Within GGA-PBEsol, RbKCu2O4 (Amm2, No. 38) (remark: doubtful) is found to have a theoretical smallest direct gap of 1.361 eV.